Calculated properties

When C20H14Cl2N2 (space group P-1, No. 2) is calculated with DFT-r2SCAN, the r2SCAN Eg w/o SOC is 3.78 eV.
We ran DFT-r2SCAN on Nb2Pd8Ge (space group Immm, No. 71) and found that its ⟨q_Bader⟩(Nb) is 1.50 e, its ⟨q_Bader⟩(Pd) is -0.44 e and its ⟨q_Bader⟩(Ge) is 0.53 e.